Task: estimate the OFR2 result for InAl₃As₂P₂ in P3m1 (uniaxial strain ∥ [112̄0]: -1.5%, transverse dimensions constant).
Answer: computed smallest direct gap 1.853 eV

Task: estimate the WC result for YSc₂Ga₂N₅ in R3m (fixed YSc₂In₂N₅ cell).
Answer: computed smallest direct gap 1.498 eV

Q: What does GW (G0W0 from r2SCAN) give for CsAuSe₂ in P4/mbm (pressurized to 1.5 GPa)?
A: The computed smallest direct gap is 2.537 eV.

Q: What does evGW0@r2SCAN give for LaInS₂ in R3̄m (+3% biaxial strain parallel to (0001))?
A: The computed smallest direct gap is 2.715 eV.

Task: estimate the r2SCAN0 result for AlGaSe₂ in Cm.
Answer: computed smallest direct gap 3.374 eV

Task: estimate the HSE06@PBE result for MgZnW₂O₈ in P2.
Answer: computed smallest direct gap 5.049 eV

Q: What does HSE06 hybrid DFT give for Zn₂PbSe₄ in I4̄?
A: The computed smallest direct gap is 0.857 eV.

Task: estimate the HSE06 hybrid DFT result for SrSn₃Ti₄O₁₂ in Amm2.
Answer: computed smallest direct gap 2.378 eV

Task: estimate the HSE06 hybrid DFT result for CsKTi2O12I2 in C2 (+0.8% biaxial strain in the (001) plane).
Answer: computed smallest direct gap 3.797 eV, energy relative to the unstrained cell 0.318 meV/atom and mean in-plane stress, positive in tension 0.570 GPa

Q: What does HSE06 hybrid DFT give for Zn₅HgO₆ in C2/m?
A: The computed smallest direct gap is 1.235 eV.

Q: What does GW (G0W0 from HSE06) give for InSb₃S₂Te₄ in Pm ((001) biaxial strain, ε∥ = +2%, ε⊥ = 0)?
A: The computed smallest direct gap is 1.171 eV.

Q: What does HSE06 hybrid DFT give for Hg₂Zn₃Se₄Te in Imm2?
A: The computed smallest direct gap is 0.659 eV.